DFT results

Compound  Case  Functional  Remark  Result
amorphous In-Ga-Zn oxide (In:Ga:Zn = 4:2:3)  In atom (bonded to 4 O; to 5 O without the defect; 2.89 Å from the defect) at an O vacancy (charge 0; the missing O was bonded to 1 In, 1 Ga and 2 Zn; nearest metals Ga at 1.7 Å, Zn at 1.9 Å, Zn at 2.0 Å, In at 2.9 Å and Ga at 3.2 Å)  DFT-r2SCAN  not checked against measurements; a learned potential made the glass; with the core hole its sign may differ  initial-state In 1s binding-energy shift (relative to its element's mean in the defect-free film) 0.85 eV; initial-state In 1s binding-energy shift (relative to the same atom without the defect) 0.22 eV
clean Mo(110)  reaction Mo(MeCp)(CO)2(NO) → Mo(MeCp)(CO)2(NO)* (between the inhibitors; Mo(MeCp)(CO)2(NO) = dicarbonyl(methylcyclopentadienyl)(nitrosyl)molybdenum) at a full inhibitor layer of butanethiol (bound by BuSH → C4H9S* + ½ H2; 5.9 per nm²), less one molecule per cell,, 1.54 nm² periodic slab model  optB88-vdW//r2SCAN+rVV10  not checked against measurements; other bonds change too; the inhibitors move aside, over an unknown barrier  reaction energy (from the separated reactants to the adsorbed products) -1.54 eV